DFT results

Task: estimate the r²SCAN result for the Pt_Si–O_i center in silicon (Si) (net spin 0 μB at charge 0 and 1 μB at charge -1) (remark: such values missed their lab check).
Answer: emission linewidth at 0 K for hole capture by the -1 charge state 0.10 eV